formula	space group	case	theory	remark	result
HfZr4TiN6	Pm, no. 6	neutral nitrogen-site vacancy (next to 2 Hf, 1 Ti and 3 Zr), 24-atom supercell	HSE06	-	density of electronic states g(E) within roughly 0.4 eV on either side of the Fermi level 0.300 states/eV per atom
Hf2Ti3N4	P-3m1, no. 164	substitutional phosphorus impurity at the nitrogen site (site 2 of 2), 1-in-16 replacement	OFR2	-	density of electronic states g(E) within roughly 0.4 eV on either side of the Fermi level 0.445 states/eV per atom
Nb2C	Pbcn, no. 60	substitutional tantalum impurity at the niobium site, 1-in-16 replacement	r2SCAN+SOC	-	density of electronic states g(E) within roughly 0.4 eV on either side of the Fermi level 0.465 states/eV per atom
SrLaCu2As2	P-3m1, no. 164	substitutional barium impurity at the strontium site, 1-in-4 replacement	r²SCAN	-	density of electronic states g(E) within roughly 0.4 eV on either side of the Fermi level 0.341 states/eV per atom
Ga4AlN2P3	R3m, no. 160	substitutional silicon impurity at the gallium site (site 3 of 4), 1-in-12 replacement	PBEsol	doubtful: it relaxed to a cell whose proportions differ from the given one's by over 8%	density of electronic states g(E) within roughly 0.4 eV on either side of the Fermi level 0.170 states/eV per atom
W2TiMoS8	Pmm2	-	HSE06+D3(BJ)	-	density of electronic states g(E) within roughly 0.4 eV on either side of the Fermi level 0.169 states/eV per atom
1T-HfTe2	P-3m1	Sb substituting for Te, 1 in 18	r2SCAN+D3(BJ)	-	density of electronic states g(E) within roughly 0.4 eV on either side of the Fermi level 0.203 states/eV per atom
Zn2Ga	I4/mmm, no. 139	substitutional cadmium impurity at the gallium site, 1-in-9 replacement	r²SCAN	-	density of electronic states g(E) within roughly 0.4 eV on either side of the Fermi level 0.227 states/eV per atom
Y8GaSe4S3	R-3m, no. 166	substitutional chlorine impurity at the selenium site (site 2 of 2), 1-in-8 replacement	PBEsol	-	density of electronic states g(E) within roughly 0.4 eV on either side of the Fermi level 0.376 states/eV per atom
SnSi6C4Ge3	P1, no. 1	substitutional boron impurity at the silicon site (site 1 of 6), 1-in-18 replacement	GFN1-xTB (tight binding)	-	density of electronic states g(E) within roughly 0.4 eV on either side of the Fermi level 0.104 states/eV per atom
Pd9Au2Ag	P4/mmm, no. 123	substitutional nickel impurity at the gold site, 1-in-4 replacement	r²SCAN	-	density of electronic states g(E) within roughly 0.4 eV on either side of the Fermi level 1.054 states/eV per atom; spin polarization near EF -24.02 %; maximum atom-resolved spin moment 1.179 μB
BaAuGe	P6_3/mmc, no. 194	substitutional indium impurity at the gold site, 1-in-8 replacement	r2SCAN+SOC	-	density of electronic states g(E) within roughly 0.4 eV on either side of the Fermi level 0.635 states/eV per atom
Fe2Si	P-3m1, no. 164	-	r²SCAN	doubtful	density of electronic states g(E) within roughly 0.4 eV on either side of the Fermi level 0.417 states/eV per atom; spin polarization near EF 34.64 %; maximum atom-resolved spin moment 2.804 μB
TaMnNi5Rh	Pmmm	-	BEEF-vdW	-	density of electronic states g(E) within roughly 0.4 eV on either side of the Fermi level 0.847 states/eV per atom; spin polarization near EF 5.72 %; maximum atom-resolved spin moment 3.534 μB; alloy formation enthalpy from the P4/mmm parent compounds TaMnRh6 and TaMnNi6 2.069 meV per atom
Mg9In2Sn	P4/mmm	Ag substituting for Mg (site 1 of 4), 1 in 36	r²SCAN	-	density of electronic states g(E) within roughly 0.4 eV on either side of the Fermi level 0.373 states/eV per atom
Ni4CuIn	F-43m, no. 216	-	r²SCAN	not the ground state; doubtful	density of electronic states g(E) within roughly 0.4 eV on either side of the Fermi level 0.939 states/eV per atom